Simulation summary

| Compound | System | Theory | Remark | Stable charge state at the VBM of 4H-SiC [e] | Defect charge state with the Fermi level at the conduction band edge of 4H-SiC [e] |
|---|---|---|---|---|---|
| N_Si substituent at a Si dangling-bond site with three C back-bonds near the SiO2/4H-SiC(11-20) interface | Δz = 0.8 Å into 4H-SiC from interface 2 | TASK | one site in one model; shallow levels aren't counted | 1 | -2 |